Calculated properties

Formula & Case & Theory & Remark & Result \\
\hline
amorphous oxide of In and Ga in the atomic ratio 1:5 & O atom (bonded to 1 In and 2 Ga at 1.83 to 2.16 Å), defect-free quenched configuration #8 & HSE06 on r2SCAN geometries & such values missed their lab check; a learned potential made the glass & NQCC C_Q for ¹⁷O 6.05 MHz \\
amorphous In$_2$O$_3$ (a-In$_2$O$_3$) & O atom (bonded to 3 In at 2.05 to 2.15 Å) (the higher in coupling of 2 such), defect-free quenched configuration #7 & HSE06 on r2SCAN geometries & such values missed their lab check; a learned potential made the glass & NQCC C_Q for ¹⁷O 5.82 MHz \\
amorphous In-Ga-Zn oxide (In:Ga:Zn = 1:4:1) & O atom (bonded to 1 In and 2 Ga; 2.35 Å from the defect) at interstitial H (charge -1; as a hydroxyl; nearest metals Zn at 2.7 Å, In at 2.7 Å, In at 3.1 Å, Zn at 3.2 Å and Ga at 3.3 Å) & HSE06 on r2SCAN geometries & such values missed their lab check; a learned potential made the glass; metals trap two of the electrons, and in HSE06 such forms are almost never as stable as charge +1 & NQCC C_Q for ¹⁷O 4.87 MHz \\
amorphous oxide of In and Ga in the atomic ratio 1:2 & O atom (bonded to 3 Ga; 3.52 Å from the defect) at an O vacancy holding two H (charge +2; as one H on metal and a hydroxyl; the missing O was bonded to 3 Ga; nearest metals Ga at 2.0 Å, Ga at 2.1 Å, Ga at 2.3 Å, Ga at 2.8 Å and Ga at 3.1 Å) & r²SCAN & such values missed their lab check; a learned potential made the glass & NQCC C_Q for ¹⁷O 6.38 MHz; electric field gradient asymmetry parameter 0.33 \\
amorphous oxide of In and Ga in the atomic ratio 3:1 & O atom (bonded to 4 In; 3.88 Å from the defect) at interstitial H (charge -1; as a hydroxyl; nearest metals In at 2.4 Å, Ga at 2.6 Å, In at 2.6 Å, In at 2.7 Å and In at 2.8 Å) & HSE06 on r2SCAN geometries & such values missed their lab check; a learned potential made the glass; it may ionize in a larger cell; metals trap two of the electrons, and in HSE06 such forms are almost never as stable as charge +1 & NQCC C_Q for ¹⁷O -2.37 MHz \\
amorphous multicomponent oxide with In, Ga and Zn cations in a mole ratio of 2:3:1 & O atom (bonded to 3 Ga at 1.84 to 2.32 Å), defect-free quenched configuration #4 & r²SCAN & such values missed their lab check; a learned potential made the glass & NQCC C_Q for ¹⁷O 4.95 MHz; electric field gradient asymmetry parameter 0.36 \\
amorphous In-Ga-Zn oxide (In:Ga:Zn = 5:1:3) & O atom (bonded to 2 In, 1 Ga and 1 Zn; 3.68 Å from the defect) at an O vacancy with one H 2.5 Å away (charge -1; as H on metal; the missing O was bonded to 3 In and 1 Zn; the metals nearest to the vacant site are In at 1.6 Å, In at 1.8 Å, Zn at 2.7 Å, In at 2.7 Å and In at 3.3 Å) & LAK on r2SCAN geometries & such values missed their lab check; a learned potential made the glass; metals trap two of the electrons, and in HSE06 such forms are almost never as stable as charge +1 & NQCC C_Q for ¹⁷O 1.66 MHz \\
amorphous multicomponent oxide with In, Ga and Zn cations in a mole ratio of 3:1:1 & O atom (bonded to 3 In and 1 Ga; 2.67 Å from the defect) at an O vacancy holding one H (charge -1; as H on metal; the missing O was bonded to 4 In; nearest metals In at 2.2 Å, In at 2.3 Å, In at 2.5 Å, In at 2.6 Å and Ga at 3.5 Å) & LAK on r2SCAN geometries & such values missed their lab check; a learned potential made the glass; it may ionize in a larger cell; metals trap two of the electrons, and in HSE06 such forms are almost never as stable as charge +1; the sign means little, as η is near 1 & NQCC C_Q for ¹⁷O -3.20 MHz \\
amorphous multicomponent oxide with In, Ga and Zn cations in a mole ratio of 2:1:1 & O atom (bonded to 1 In, 2 Ga and 1 Zn; 3.85 Å from the defect) at interstitial H (charge -1; as H on metal; nearest metals In at 1.8 Å, Ga at 1.9 Å, Ga at 2.7 Å, Ga at 3.2 Å and In at 3.2 Å) & r²SCAN & such values missed their lab check; a learned potential made the glass; the structure isn't a minimum in HSE06; usually not the lowest form at this charge; includes a lasting rearrangement of the glass & NQCC C_Q for ¹⁷O 3.51 MHz; electric field gradient asymmetry parameter 0.76 \\
amorphous Ga$_2$O$_3$ (a-Ga$_2$O$_3$) & O atom (bonded to 3 Ga; 3.22 Å from the defect) at an O vacancy (charge 0; the missing O was bonded to 4 Ga; nearest metals Ga at 1.2 Å, Ga at 1.7 Å, Ga at 2.2 Å, Ga at 2.5 Å and Ga at 3.5 Å) & r²SCAN & such values missed their lab check; a learned potential made the glass; the sign means little, as η is near 1 & NQCC C_Q for ¹⁷O 5.27 MHz; electric field gradient asymmetry parameter 0.94 \\
amorphous oxide of In and Ga in the atomic ratio 2:1 & O atom (bonded to 3 In; 3.76 Å from the defect) at interstitial H (charge +1; as a hydroxyl; nearest metals In at 2.5 Å, In at 2.5 Å, In at 2.8 Å, In at 3.0 Å and In at 3.1 Å) & r²SCAN & such values missed their lab check; a learned potential made the glass & NQCC C_Q for ¹⁷O 5.68 MHz; electric field gradient asymmetry parameter 0.44 \\
a-InGaZnO$_4$ at a low density of 5.53 g/cm³ & O atom (bonded to 1 In, 1 Ga and 1 Zn; 2.85 Å from the defect) at an O vacancy with one H 2.6 Å away (charge -1; as H on metal; the missing O was bonded to 2 In and 1 Zn; the metals nearest to the vacant site are In at 1.5 Å, In at 1.9 Å, Zn at 3.3 Å, Zn at 3.4 Å and Zn at 3.5 Å) & HSE06 on r2SCAN geometries & such values missed their lab check; a learned potential made the glass; the structure isn't a minimum in HSE06; metals trap two of the electrons, and in HSE06 such forms are almost never as stable as charge +1 & NQCC C_Q for ¹⁷O 5.25 MHz \\